{"compound": "trigonal NaRhSe2(10-11) slab", "space_group": "P-3m1", "method": "r²SCAN+rVV10", "surface formation energy [J m⁻²]": 0.85}
{"compound": "hexagonal PrPdIn(11-21) slab", "space_group": "P-62m", "system": "terminated at a different atomic plane", "method": "r2SCAN", "surface formation energy [J m⁻²]": 1.08}
{"compound": "Ir32In15B32P", "space_group": "C2/m", "system": "(021) surface", "method": "r2SCAN", "surface formation energy [J m⁻²]": 1.54}
{"compound": "trigonal CdSbAs(01-11) slab", "space_group": "P3m1", "method": "r²SCAN+rVV10", "surface formation energy [J m⁻²]": 0.47}
{"compound": "hematite (ferric oxide)", "system": "(11-20) slab", "method": "r²SCAN+U+rVV10", "surface formation energy [J m⁻²]": 1.75, "measured": "Fe2O3 (R-3c): mean surface energy 1.357 J/m²"}
{"compound": "Au2GaBO4", "space_group": "I-4", "system": "(123) surface, another cut", "method": "r2SCAN", "remark": "perhaps lowered by a distortion", "surface formation energy [J m⁻²]": 0.21}
{"compound": "monoclinic CsAu2Bi2(001) slab", "space_group": "P21/m", "method": "r²SCAN+rVV10", "surface formation energy [J m⁻²]": 0.49}
{"compound": "orthorhombic Pb23CdO24(010) slab", "space_group": "Amm2", "method": "r²SCAN+rVV10", "surface formation energy [J m⁻²]": 0.69}